amorphous InGaZnO4 of low density (5.53 g/cm³), Ga atom (bonded to 4 O; 3.92 Å from the defect) at an O vacancy (charge 0; the missing O was bonded to 1 Ga and 3 Zn; nearest metals Zn at 1.7 Å, Ga at 1.8 Å, Zn at 2.2 Å, Zn at 3.3 Å and Zn at 3.5 Å); LAK on r2SCAN geometries (remark: such values missed their lab check; a learned potential made the glass); ⁷¹Ga QCC (C_Q) 21.6 MHz
Ga2O3 (amorphous), Ga atom (neighbours O at 1.83, 1.86, 1.88 and 1.95 Å; nearest metal Ga at 3.00 Å; 1.92 Å from the defect) at an O vacancy (charge +2; the missing O was bonded to 4 Ga; nearest metals Ga at 1.9 Å, Ga at 2.1 Å, Ga at 2.4 Å, Ga at 2.6 Å and Ga at 3.1 Å); HSE06 on r2SCAN geometries (remark: such values missed their lab check; a learned potential made the glass); ⁷¹Ga QCC (C_Q) -26.2 MHz; quadrupole asymmetry parameter η 0.67
amorphous mixed oxide of indium, gallium and zinc in the atomic proportions 1:3:6, Ga atom (bonded to 4 O; 3.13 Å from the defect) at interstitial H (charge -1; as H on metal; nearest metals Ga at 1.6 Å, In at 2.4 Å, Zn at 2.9 Å, Ga at 2.9 Å and Ga at 3.0 Å); HSE06 on r2SCAN geometries (remark: such values missed their lab check; a learned potential made the glass; usually not the lowest form at this charge); ⁷¹Ga QCC (C_Q) 23.4 MHz